Calculated properties

1. Ba₂Fe₃CuGa₁₀ [Cm]: HSE06 (remark: doubtful) excess enthalpy over a mechanical mixture of Immm BaFe₂Ga₅ and Immm BaCu₂Ga₅ -2.758 meV atom⁻¹
2. Sn₂Ge₃SeTe₄ [Cm], V_Te× center (site 2 of 4), 30-atom simulation cell: HSE06 calculated widest band gap in the vicinity of the Fermi level 0.221 eV, calculated E_LUMO − E_HOMO 0.221 eV
3. copper(I) dicyanamide (CuC₂N₃) [Cmcm]: HSE06+D3(BJ) calculated widest band gap in the vicinity of the Fermi level 3.763 eV, calculated E_LUMO − E_HOMO 3.763 eV
4. Ca₂RhPt₃ [R3̄m], Au_Pt center, substitution level 1/12: PBEsol ΔE_sub 0.6 eV
5. alpha-Sn [Fd-3m], Co substituting for Sn, 1 in 32: HSE06 (remark: doubtful) DOS within ~0.4 eV of EF 0.201 states/eV per atom, spin polarization near the Fermi level 27.62 %, total spin moment per cell 2.111 μ_B
6. Nb₅WPtAl [Pmm2]: BEEF-vdW cell volume per atom 17 Å³/atom
7. SrAl2As2 [P63/mmc], neutral Al vacancy, 40-atom cell: PBEsol average outward breathing displacement of the defect's nearest neighbours -0.540 Å, maximum atomic displacement in the host lattice 1.260 Å
8. ScTeS [Cmcm], Cl_Te center, substitution level 1/12: r2SCAN unit-cell edge length a 3.947 Å, cell length b 14.82 Å, lattice parameter c 5.252 Å, average of the 4 shortest interatomic distances from the doping site 2.885 Å, ΔV/V (per-atom volumes) 0.590 %
9. LaSc₂Al₂ [P4/mbm], (100)-oriented surface, 8.5 Å thick: HSE06 (remark: doubtful: it includes the strain energy of another functional's geometry) surface energy γ 1.4 J/m2
10. Si2CGe [Cm], neutral Si vacancy (site 3 of 8), 48-atom cell: r2SCAN+D3(BJ)+SOC DOS within ~0.4 eV of EF 0.159 states/eV per atom
11. UTcC₂ [Pnma], (001)-oriented surface, 5.5 Å thick: optPBE-vdW E_vac − EF 4.9 eV
12. ThOPo [P4/nmm], 2D sheet, 1 layer thick: r2SCAN+D3(BJ) E_form -2.7 eV per atom
13. Sc₄PtCu₂Ga [R3̄m], (101̄0)-oriented surface, 4.0 Å thick: r2SCAN surface energy γ 1.5 J/m2
14. TaWSe₄ [P6̄m2], Sb_W center, substitution level 1/4: r2SCAN+rVV10 unit-cell edge length a 3.474 Å, lattice parameter c 12.90 Å, average of the 6 shortest interatomic distances from the doping site 2.702 Å, ΔV/V (per-atom volumes) 4.268 %
15. RbBaRhF₆ [F4̄3m], Cl_F center, Cl doping level: 4.17%: HSE06 unit-cell edge length a 8.455 Å, mean shortest interatomic distance from the doping site 2.276 Å, ΔV/V (per-atom volumes) 4.004 %
16. TiRuFeAl [F-43m]: PBEsol elastic stiffness c12 146.1 GPa, elastic stiffness c44 106.4 GPa, largest on-site spin moment 0.804 μ_B, Poisson's ratio (Voigt–Reuss–Hill average) 0.291, longitudinal sound velocity vl (polycrystalline) 6.781 km s⁻¹, polycrystalline shear wave velocity 3.679 km s⁻¹
17. Nb₂Ru, film with its surfaces parallel to the (001) planes, t ≈ 10 Å, outermost Nb atoms replaced with Ta: HISS E_vac − EF 4.4 eV
18. YSc₂CuAl₃Ge₂ [Amm2]: PBEsol DOS within ~0.2 eV of EF 0.487 states/eV per atom
19. AgBiSBr₂ [Cmcm], Bi_Ag× center, vs. pure elements, 30 atoms/cell: HSE06+D3(BJ) (remark: doubtful: it includes the strain energy of another functional's geometry) E_form 1.8 eV
20. CoPTe [Pbca]: SevenNet-0 (machine-learned potential) incompressibility 94 GPa
21. Sr₃RuC₄ [C2/m]: PBEsol incompressibility 64 GPa
22. La₃RuTe [C2/m]: r2SCAN calculated band gap 0.0 eV
23. alpha-rubidium azide [I4/mcm]: G0W0+BSE binding energy of the lowest zero-momentum exciton 3.123 eV, lowest optically allowed excitonic transition energy 6.415 eV, refractive index at λ = 589 nm from the Bethe–Salpeter equation 1.603
24. Cu₅SnAs [P4/mmm], Ge_As center, substitution level 1/4: r2SCAN+SOC DOS within ~0.4 eV of EF 0.275 states/eV per atom